Relaxed structures from a DFT study of Ta on Si's site at the Si core of the Lomer edge dislocation in SiC (F-43m)

They can include metastable forms and reference structures, such as a clean host or a free molecule. Learned potentials proposed many of the starting structures, and made any amorphous part.

The defect in the dipole's cell (C280Si279Ta, charge +1), relaxed in r2SCAN:
560
Lattice="15.3561 -15.482 -1.5404 15.3562 15.482 1.5401 0 0 12.3218" pbc="T T T"
Si 15.305 -13.824 0.001
C 13.913 -12.653 0
C 16.966 -12.727 0
Si 15.746 -9.396 0
Si 18.828 -9.437 0.003
Si 12.736 -9.319 0
Si 9.729 -9.208 0
C 20.434 -8.354 -0.001
C 14.276 -8.264 0
C 17.314 -8.305 0
C 8.188 -8.194 0
C 11.27 -8.206 0
Si 6.648 -5.165 0.001
Si 9.726 -5.162 0
Si 12.734 -5.07 0
Si 15.732 -4.988 0
Si 18.821 -4.947 0
Si 21.965 -4.878 0
Si 25.118 -4.879 0.001
C 8.185 -4.175 0.001
C 5.173 -4.064 0.003
C 11.194 -4.054 -0.001
C 14.164 -3.906 0
C 17.215 -3.861 0
C 20.339 -3.791 0
C 26.744 -3.792 0.001
C 23.542 -3.693 0
Si 7.028 -1.067 0.003
Si 9.342 -1.029 -0.004
Si 4.119 -0.721 0.013
Si 12.207 -0.676 0
Si 1.101 -0.596 0.002
Si 15.256 -0.584 0
Si 18.358 -0.516 0
Si 28.72 -0.52 0
Si 21.551 -0.365 0
Si 25.531 -0.366 0
C 5.813 0.32 0.055
C 15.063 -14.908 1.541
Si 14.071 -11.564 1.541
Si 17.119 -11.631 1.541
C 18.758 -10.56 1.541
C 15.663 -10.49 1.54
C 12.676 -10.374 1.54
Si 8.188 -7.184 1.541
Si 11.272 -7.186 1.54
Si 14.286 -7.195 1.54
Si 17.324 -7.191 1.541
Si 20.435 -7.201 1.541
Si 23.544 -7.204 1.541
C 6.641 -6.176 1.541
C 9.734 -6.174 1.541
C 12.776 -6.116 1.54
C 15.787 -6.082 1.54
C 18.867 -6.075 1.54
C 21.988 -6.035 1.54
Si 8.19 -3.176 1.541
Si 5.242 -3.027 1.544
Si 11.124 -3.013 1.539
Si 14.043 -2.822 1.54
Si 17.098 -2.759 1.54
Si 20.257 -2.666 1.54
Si 26.825 -2.668 1.541
Si 23.541 -2.537 1.54
C 6.766 -2.053 1.548
C 9.599 -2.04 1.536
C 12.446 -1.756 1.54
C 15.466 -1.671 1.54
C 18.561 -1.612 1.54
C 28.522 -1.615 1.541
C 21.772 -1.481 1.54
C 25.312 -1.481 1.54
Si 10.157 1.435 1.542
Si 3.034 1.591 1.543
Si 13.337 1.597 1.541
Si 16.423 1.661 1.54
Si 19.441 1.757 1.54
Si 27.644 1.757 1.54
Si 22.255 2.086 1.54
Si 24.831 2.085 1.54
C 8.191 2.414 1.536
C 4.775 2.656 1.543
C 11.602 2.659 1.541
C 14.767 2.758 1.541
C 17.818 2.83 1.541
C 20.702 3.048 1.54
C 26.385 3.048 1.54
C 23.544 3.322 1.54
Si 6.628 5.952 1.543
Si 9.764 5.96 1.547
Si 12.908 6.043 1.543
Si 15.986 6.084 1.541
Si 18.995 6.162 1.541
Si 22.003 6.274 1.541
C 8.191 7.113 1.541
C 11.305 7.135 1.544
C 14.42 7.178 1.542
C 17.456 7.217 1.541
C 20.462 7.275 1.541
Si 18.99 10.403 1.542
Si 12.906 10.532 1.541
Si 15.991 10.486 1.542
C 14.51 11.618 1.541
C 17.558 11.567 1.543
C 3.911 -1.779 1.55
Si 6.228 1.45 1.575
Si 15.309 -13.822 3.081
C 13.914 -12.653 3.081
C 16.967 -12.726 3.081
Si 15.745 -9.396 3.081
Si 18.826 -9.438 3.081
Si 12.736 -9.319 3.081
Si 9.729 -9.208 3.081
C 20.431 -8.353 3.081
C 14.275 -8.263 3.081
C 17.312 -8.304 3.081
C 8.188 -8.194 3.081
C 11.27 -8.206 3.081
Si 6.65 -5.164 3.081
Si 9.727 -5.161 3.081
Si 12.734 -5.07 3.08
Si 15.732 -4.988 3.081
Si 18.821 -4.948 3.081
Si 21.965 -4.878 3.081
Si 25.119 -4.878 3.081
C 8.187 -4.174 3.081
C 5.177 -4.062 3.083
C 11.195 -4.054 3.079
C 14.164 -3.906 3.08
C 17.216 -3.861 3.081
C 20.339 -3.791 3.081
C 26.745 -3.792 3.081
C 23.542 -3.693 3.081
Si 7.041 -1.039 3.086
Si 9.341 -1.037 3.082
Si 4.166 -0.686 3.083
Si 12.204 -0.678 3.081
Si 1.116 -0.589 3.081
Si 15.255 -0.584 3.081
Si 18.358 -0.516 3.081
Si 28.726 -0.518 3.081
Si 21.551 -0.365 3.081
Si 25.533 -0.366 3.081
C 5.896 0.375 3.088
C 10.481 0.378 3.081
C 2.795 0.511 3.081
C 13.58 0.515 3.081
C 16.667 0.575 3.081
C 19.763 0.672 3.081
C 27.324 0.672 3.081
C 22.725 1.068 3.081
C 24.361 1.068 3.081
Si 8.188 3.586 3.084
Si 4.904 3.769 3.087
Si 11.472 3.764 3.082
Si 14.612 3.85 3.081
Si 17.66 3.917 3.081
Si 20.61 4.099 3.081
Si 26.477 4.1 3.081
Si 23.544 4.287 3.081
C 6.596 4.785 3.081
C 9.78 4.785 3.081
C 12.973 4.922 3.081
C 16.069 4.992 3.081
C 19.055 5.108 3.081
C 22.014 5.27 3.081
C 25.074 5.27 3.081
Si 11.297 8.282 3.083
Si 14.405 8.288 3.082
Si 17.442 8.283 3.082
Si 20.459 8.293 3.081
C 9.742 9.447 3.081
C 12.863 9.407 3.082
C 15.941 9.397 3.082
C 18.952 9.361 3.082
Si 17.673 12.644 3.086
Si 14.625 12.718 3.082
C 16.257 13.804 3.083
C 15.063 -14.908 4.621
Si 14.071 -11.564 4.621
Si 17.119 -11.631 4.62
C 18.758 -10.56 4.621
C 15.663 -10.49 4.621
C 12.677 -10.374 4.621
Si 8.189 -7.184 4.621
Si 11.272 -7.186 4.621
Si 14.286 -7.194 4.621
Si 17.324 -7.191 4.621
Si 20.435 -7.201 4.62
Si 23.544 -7.203 4.62
C 6.642 -6.176 4.621
C 9.734 -6.174 4.621
C 12.776 -6.115 4.621
C 15.787 -6.082 4.621
C 18.867 -6.075 4.621
C 21.988 -6.035 4.621
Si 8.189 -3.174 4.621
Si 5.249 -3.02 4.621
Si 11.126 -3.015 4.621
Si 14.044 -2.822 4.621
Si 17.099 -2.759 4.621
Si 20.257 -2.666 4.621
Si 26.827 -2.668 4.621
Si 23.541 -2.537 4.621
C 6.769 -2.049 4.621
C 9.604 -2.046 4.621
C 3.926 -1.763 4.621
C 12.447 -1.758 4.621
C 15.466 -1.671 4.621
C 18.561 -1.612 4.621
C 28.525 -1.614 4.621
C 21.772 -1.481 4.621
C 25.313 -1.481 4.621
Si 6.239 1.444 4.621
Si 10.149 1.437 4.621
Si 3.043 1.596 4.621
Si 13.333 1.598 4.621
Si 16.421 1.661 4.621
Si 19.441 1.757 4.621
Si 27.646 1.757 4.621
Si 22.255 2.085 4.621
Si 24.832 2.085 4.621
C 8.184 2.411 4.621
C 4.78 2.655 4.621
C 11.598 2.657 4.621
C 14.765 2.758 4.621
C 17.817 2.829 4.621
C 20.702 3.048 4.621
C 26.386 3.048 4.621
C 23.544 3.322 4.621
Si 9.754 5.949 4.621
Si 6.622 5.952 4.621
Si 12.904 6.04 4.621
Si 15.984 6.084 4.621
Si 18.994 6.161 4.621
Si 22.003 6.274 4.621
C 8.187 7.112 4.621
C 11.299 7.129 4.621
C 14.417 7.176 4.621
C 17.455 7.216 4.621
C 20.461 7.274 4.621
Si 18.993 10.405 4.622
Si 12.907 10.533 4.621
Si 15.993 10.487 4.623
C 14.513 11.619 4.622
C 17.561 11.567 4.624
Si 15.305 -13.824 6.161
C 13.913 -12.653 6.161
C 16.966 -12.726 6.161
Si 15.746 -9.396 6.161
Si 18.828 -9.437 6.158
Si 12.737 -9.319 6.161
Si 9.729 -9.208 6.161
C 20.434 -8.354 6.162
C 14.276 -8.264 6.161
C 17.314 -8.305 6.162
C 8.188 -8.194 6.161
C 11.27 -8.206 6.161
Si 6.65 -5.164 6.161
Si 9.727 -5.161 6.161
Si 12.735 -5.07 6.162
Si 15.733 -4.988 6.161
Si 18.821 -4.947 6.161
Si 21.966 -4.878 6.161
Si 25.119 -4.879 6.16
C 8.187 -4.174 6.161
C 5.177 -4.062 6.159
C 11.195 -4.054 6.163
C 14.164 -3.906 6.161
C 17.216 -3.861 6.161
C 20.34 -3.791 6.161
C 26.745 -3.792 6.161
C 23.542 -3.693 6.161
Si 7.041 -1.039 6.157
Si 9.341 -1.036 6.16
Si 4.166 -0.686 6.159
Si 12.204 -0.678 6.161
Si 1.116 -0.589 6.161
Si 15.255 -0.584 6.161
Si 18.358 -0.516 6.161
Si 28.726 -0.519 6.161
Si 21.552 -0.365 6.161
Si 25.533 -0.366 6.161
C 5.896 0.375 6.154
C 10.481 0.379 6.161
C 2.796 0.511 6.161
C 13.58 0.515 6.161
C 16.667 0.576 6.161
C 19.763 0.672 6.161
C 27.324 0.672 6.161
C 22.725 1.068 6.161
C 24.361 1.068 6.161
Si 8.188 3.586 6.158
Si 4.904 3.769 6.155
Si 11.472 3.764 6.16
Si 14.612 3.85 6.161
Si 17.66 3.917 6.161
Si 20.61 4.099 6.161
Si 26.477 4.1 6.161
Si 23.544 4.287 6.161
C 6.596 4.785 6.161
C 9.78 4.785 6.161
C 12.973 4.922 6.161
C 16.069 4.992 6.161
C 19.055 5.108 6.161
C 22.014 5.269 6.161
C 25.074 5.27 6.161
Si 11.297 8.282 6.159
Si 14.405 8.287 6.16
Si 17.443 8.283 6.161
Si 20.46 8.293 6.161
C 9.742 9.447 6.161
C 12.863 9.407 6.16
C 15.941 9.395 6.161
C 18.953 9.361 6.161
Si 14.629 12.72 6.161
Si 17.683 12.653 6.161
C 16.263 13.808 6.161
C 15.056 -14.91 7.701
Si 14.07 -11.565 7.701
Si 17.118 -11.634 7.701
C 18.762 -10.561 7.702
C 15.665 -10.49 7.702
C 12.677 -10.374 7.701
Si 8.188 -7.184 7.701
Si 11.272 -7.186 7.701
Si 14.287 -7.195 7.702
Si 17.325 -7.191 7.701
Si 20.436 -7.201 7.701
Si 23.545 -7.203 7.7
C 6.641 -6.176 7.701
C 9.734 -6.174 7.701
C 12.777 -6.116 7.702
C 15.788 -6.082 7.702
C 18.868 -6.076 7.701
C 21.989 -6.036 7.701
Si 8.19 -3.176 7.701
Si 5.242 -3.027 7.698
Si 11.124 -3.013 7.703
Si 14.043 -2.822 7.701
Si 17.099 -2.759 7.701
Si 20.257 -2.666 7.701
Si 26.825 -2.668 7.701
Si 23.541 -2.537 7.701
C 6.766 -2.053 7.695
C 9.599 -2.04 7.705
C 3.911 -1.779 7.692
C 12.446 -1.756 7.702
C 15.466 -1.671 7.701
C 18.561 -1.612 7.701
C 28.522 -1.615 7.701
C 21.772 -1.481 7.701
C 25.312 -1.482 7.701
Si 10.157 1.435 7.7
Si 6.228 1.45 7.667
Si 3.034 1.591 7.699
Si 13.337 1.597 7.701
Si 16.423 1.661 7.701
Si 19.441 1.757 7.701
Si 27.644 1.757 7.701
Si 22.255 2.086 7.701
Si 24.832 2.085 7.701
C 8.191 2.414 7.706
C 4.775 2.656 7.699
C 11.602 2.659 7.701
C 14.767 2.758 7.701
C 17.818 2.83 7.701
C 20.702 3.048 7.701
C 26.385 3.048 7.701
C 23.544 3.322 7.701
Si 6.628 5.952 7.698
Si 9.764 5.96 7.694
Si 12.908 6.043 7.699
Si 15.986 6.084 7.701
Si 18.995 6.161 7.701
Si 22.003 6.274 7.701
C 8.191 7.113 7.7
C 11.305 7.135 7.698
C 14.42 7.178 7.7
C 17.456 7.217 7.701
C 20.462 7.275 7.701
Si 18.993 10.405 7.7
Si 12.907 10.532 7.7
Si 15.993 10.486 7.699
C 14.512 11.618 7.701
C 17.561 11.567 7.698
Si 15.297 -13.826 9.242
C 13.91 -12.653 9.242
C 16.956 -12.73 9.242
Si 15.747 -9.396 9.242
Si 18.83 -9.437 9.242
Si 12.737 -9.319 9.242
Si 9.729 -9.208 9.242
C 20.435 -8.354 9.241
C 14.277 -8.264 9.242
C 17.315 -8.306 9.241
C 8.188 -8.194 9.242
C 11.27 -8.206 9.242
Si 6.648 -5.165 9.241
Si 9.726 -5.162 9.242
Si 12.734 -5.07 9.242
Si 15.732 -4.988 9.242
Si 18.821 -4.947 9.241
Si 21.966 -4.878 9.241
Si 25.119 -4.879 9.241
C 8.185 -4.175 9.241
C 5.173 -4.064 9.24
C 11.194 -4.054 9.242
C 14.164 -3.906 9.242
C 17.216 -3.861 9.241
C 20.34 -3.791 9.241
C 26.744 -3.793 9.241
C 23.542 -3.693 9.241
Si 7.028 -1.067 9.24
Si 9.342 -1.029 9.245
Si 4.119 -0.721 9.23
Si 12.207 -0.677 9.242
Si 1.101 -0.596 9.24
Si 15.256 -0.584 9.241
Si 18.359 -0.516 9.241
Si 28.721 -0.52 9.241
Si 21.552 -0.365 9.241
Si 25.531 -0.366 9.241
C 5.813 0.32 9.187
C 10.482 0.386 9.246
C 2.778 0.503 9.239
C 13.582 0.516 9.242
C 16.669 0.575 9.242
C 19.764 0.672 9.242
C 27.32 0.671 9.241
C 22.725 1.069 9.242
C 24.36 1.068 9.241
Si 8.245 3.609 9.233
Si 4.912 3.779 9.22
Si 11.49 3.768 9.239
Si 14.618 3.851 9.241
Si 17.663 3.917 9.242
Si 20.611 4.099 9.242
Si 26.477 4.1 9.241
Si 23.544 4.287 9.242
C 6.611 4.781 9.245
C 9.804 4.806 9.232
C 12.983 4.927 9.24
C 16.073 4.994 9.241
C 19.057 5.108 9.242
C 22.015 5.27 9.242
C 25.074 5.27 9.241
Si 11.298 8.282 9.24
Si 14.406 8.288 9.241
Si 17.443 8.283 9.241
Si 20.459 8.293 9.241
C 9.743 9.447 9.241
C 12.864 9.407 9.241
C 15.941 9.397 9.24
C 18.953 9.361 9.24
Si 17.673 12.644 9.236
Si 14.624 12.717 9.241
C 16.257 13.804 9.24
C 15.055 -14.91 10.782
Si 14.07 -11.565 10.782
Si 17.118 -11.634 10.782
C 18.762 -10.561 10.781
C 15.665 -10.49 10.781
C 12.677 -10.374 10.782
Si 8.188 -7.184 10.782
Si 11.272 -7.186 10.782
Si 14.287 -7.195 10.782
Si 17.325 -7.191 10.782
Si 20.436 -7.201 10.782
Si 23.545 -7.203 10.783
C 6.64 -6.176 10.782
C 9.733 -6.174 10.782
C 12.777 -6.116 10.782
C 15.788 -6.082 10.782
C 18.868 -6.076 10.782
C 21.989 -6.036 10.782
Si 8.186 -3.18 10.782
Si 5.236 -3.034 10.782
Si 11.122 -3.013 10.782
Si 14.043 -2.822 10.782
Si 17.098 -2.759 10.782
Si 20.257 -2.666 10.782
Si 26.824 -2.669 10.782
Si 23.541 -2.537 10.782
C 6.757 -2.061 10.782
C 9.594 -2.041 10.782
C 3.909 -1.778 10.782
C 12.444 -1.757 10.782
C 15.466 -1.671 10.782
C 18.561 -1.612 10.782
C 28.52 -1.615 10.782
C 21.772 -1.481 10.782
C 25.311 -1.482 10.782
Ta 6.377 1.442 10.782
Si 10.192 1.467 10.782
Si 3.004 1.569 10.782
Si 13.348 1.602 10.782
Si 16.427 1.662 10.782
Si 19.443 1.758 10.782
Si 27.642 1.756 10.782
Si 22.255 2.086 10.782
Si 24.831 2.085 10.782
C 8.361 2.462 10.782
C 4.738 2.659 10.782
C 11.636 2.665 10.782
C 14.777 2.759 10.782
C 17.822 2.83 10.782
C 20.703 3.049 10.782
C 26.384 3.049 10.782
C 23.544 3.323 10.782
Si 6.629 5.954 10.782
Si 9.766 5.96 10.782
Si 12.911 6.043 10.782
Si 15.987 6.085 10.782
Si 18.996 6.162 10.782
Si 22.003 6.274 10.782
C 8.192 7.112 10.782
C 11.306 7.134 10.782
C 14.421 7.178 10.782
C 17.456 7.217 10.782
C 20.462 7.275 10.782
Si 18.99 10.403 10.78
Si 12.906 10.532 10.782
Si 15.991 10.486 10.781
C 14.51 11.618 10.781
C 17.558 11.567 10.78
C 10.482 0.386 12.318
C 2.778 0.502 12.325
C 13.582 0.516 12.322
C 16.669 0.575 12.322
C 19.764 0.672 12.322
C 27.32 0.671 12.322
C 22.725 1.069 12.322
C 24.36 1.068 12.322
Si 8.245 3.609 12.331
Si 4.912 3.779 12.344
Si 11.49 3.768 12.324
Si 14.618 3.851 12.322
Si 17.662 3.917 12.322
Si 20.611 4.1 12.322
Si 26.477 4.1 12.322
Si 23.544 4.287 12.322
C 6.611 4.781 12.318
C 9.804 4.806 12.332
C 12.983 4.927 12.324
C 16.073 4.994 12.323
C 19.057 5.109 12.322
C 22.014 5.27 12.322
C 25.074 5.27 12.322
Si 11.298 8.282 12.324
Si 14.405 8.288 12.323
Si 17.443 8.283 12.322
Si 20.458 8.293 12.322
C 9.743 9.447 12.322
C 12.863 9.407 12.323
C 15.941 9.397 12.322
C 18.952 9.362 12.322
Si 17.669 12.642 12.322
Si 14.622 12.716 12.322
C 16.254 13.803 12.322
